Simulation summary

At the MACE-MPA-0 (machine-learned potential) level, SrPtPb in P6<sub>3</sub>/mmc shows an average volume per atom of 26.7 Å³/atom.
At the r2SCAN meta-GGA level, MgAg5P in P4/mmm shows an average volume per atom of 18.0 Å³/atom.
According to MACE-MPA-0 (machine-learned potential), Y<sub>4</sub>SnTe<sub>4</sub> in C2/m has a modulus of rigidity (Hill average) of 24.17 GPa, a Young's modulus E in the Hill approximation of 58.76 GPa, a Poisson's ratio from the Hill-averaged bulk and shear moduli of 0.215, a longitudinal sound speed in the polycrystalline material of 3.490 km s⁻¹, a S-wave velocity of the polycrystalline material of 2.102 km s⁻¹ and a θ<sub>D</sub> from the mean sound velocity of 215.3 K.
At the rVV10 level, monoclinic iridium(III) iodide (IrI3) in C2/m shows an average volume per atom of 33.5 Å³/atom.
At the HSE12s level, V<sub>2</sub>IrCo in R-3m (remark: not the ground state) shows a N(E) within ~0.4 eV of E<sub>F</sub> of 0.502 states/eV per atom, a spin polarisation in the vicinity of the Fermi level of 14.25 % and a highest spin moment of any atom of 1.952 Bohr magnetons.
According to rev-vdW-DF2, CH4N2Se in P4/nmm has a bulk elastic modulus of 20 GPa.
According to r2SCAN meta-GGA, Mn2PdAl3 in P4/mmm (spins alternating (110) planes) (remark: doubtful: it includes the strain energy of another functional's geometry) has a ΔE vs. FM start of 98.84 meV per Mn atom.
At the DFT (PBEsol) level, TlCdCrCl<sub>6</sub> in P312 shows a highest spin moment of any atom of 2.815 Bohr magnetons, a magnetocrystalline anisotropy energy (positive for an easy axis) of -0.001 meV per atom, an E<sub>MCA</sub>/V (easy axis positive) of -0.005 MJ/m³ and an orbital moment m<sub>orb</sub> of the most strongly magnetic element of -0.026 Bohr magnetons.
At the HSE06 hybrid DFT level, Pd<sub>5</sub>Mn<sub>2</sub>Sb in I4/mmm (remark: not the ground state; doubtful: it includes the strain energy of another functional's geometry) shows an E<sub>form</sub> of -0.60 eV per atom.
According to DFT-LDA, C<sub>3</sub>H<sub>12</sub>AlN in R3m (biaxially strained by +3.6% in the (11-20) plane, cell otherwise fixed) (remark: doubtful) has a harmonic average of the effective mass of holes over crystal directions of 3.220 m_e.
According to vdW-DF2, LaWO<sub>4</sub> in C2/c has a N(E) within ~0.4 eV of E<sub>F</sub> of 0.465 states/eV per atom.
At the HSE06 hybrid DFT level, In3Al2BSb6 in P3m1 (remark: doubtful: it includes the strain energy of another functional's geometry) shows an E<sub>form</sub> of 0.00 eV per atom.
At the TASK level, SrPd5Ge2 in Immm (at 6 GPa) shows a calculated electronic band gap of 0.00 eV.
According to SevenNet-0 (machine-learned potential), SnSi2O6 in C222 (P2 order with 33% unlike pairs) has an E<sub>form</sub> of -2.30 eV per atom.
At the HISS level, C<sub>16</sub>H<sub>2</sub>Br<sub>2</sub>F<sub>10</sub>N<sub>4</sub> in P-1 (at a pressure of 4 GPa) shows a calculated direct band gap of 2.924 eV and a harmonic average of the effective mass of holes over crystal directions of 1.925 m_e.
At the HSE06+BSE level, C<sub>3</sub>H<sub>9</sub>ClPb in P2<sub>1</sub>/m shows a lowest direct exciton binding energy of 1.090 eV, a photon energy of the first optically allowed exciton resonance of 4.090 eV and a refractive index at 589 nm including excitonic effects of 1.862.